Simulation summary

ScIn₂Se₄ (space group R3̄m) was studied in vdW-DF-cx, where its atomic volume equals 27.1 Å3/atom. Within r2SCAN, harmonic, Zr₅CTe₃ (space group Pnma) is found to have a r2SCAN-calculated lowest optical vibrational frequency at Γ (minus sign for imaginary modes) of 21 cm-1, a highest zone-centre mode frequency from r²SCAN, neglecting LO–TO splitting of 622 cm-1, a r2SCAN frequency of the softest cell-doubling mode (imaginary shown as negative) of 15 cm-1, a r²SCAN minimum phonon frequency (negative if imaginary, otherwise set to 0) of 0 cm-1, a maximum phonon frequency (r2SCAN) of 622 cm-1 and a first moment of the normalized r2SCAN phonon density of states of 185 cm-1. Within r2SCAN, Mn₂Fe₂BSb₂ (space group I4/m) is found to have a largest atomic magnetic moment of 3.05 μB, a saturation magnetisation μ_0M_s of 1.21 T, an unsigned degree of spin polarisation at E_F of 22 % and an energy gain of the FM state over the most stable alternative spin configuration of 28 meV per magnetic atom. orthorhombic bismuth metasilicate (space group Cmc2₁) was studied in r2SCAN, where its energy gain upon hole self-trapping equals 0.33 eV and its depth of the hole polaron level equals 1.15 eV.